Simulation summary

- OH-terminated amorphous MoO3 (4.1 groups/nm², a model for natively oxidized Mo) relative to OH-terminated amorphous HfO2 (6.7 groups/nm²), initial uptake of tetrakis(tert-butoxo)hafnium with no inhibitor, at 10 Pa precursor: transition-state theory on HSE06-D3(BJ)//r2SCAN+rVV10 (no better than guessing on published processes) (remark: r2SCAN+rVV10 missed its lab check on sticking probabilities; first steps on ideal surfaces, not a film's selectivity; one patch of a glass that a learned potential made; this approach missed its lab check on selectivity; uptake on oxidised Mo may be too high) log10 of the uptake rate on oxidised Mo over that on HfO2 (150 °C) 0.0, log10 of the uptake rate on oxidised Mo over that on HfO2 (250 °C) 0.0, log10 of the uptake rate on oxidised Mo over that on HfO2 (350 °C) 0.0